Computed values

At the PBE0-D3(BJ) level, gaseous InMe3(OH2) shows a shortest In-C bond length (center to ligand) of 2.164 Å, a longest indium-carbon distance from centre to ligand of 2.176 Å, a coordination bond length In-O, central atom to ligand of 2.491 Å, a q_IAO of the central In of 0.97 e and a Bader charge of the central In atom of 1.29 e.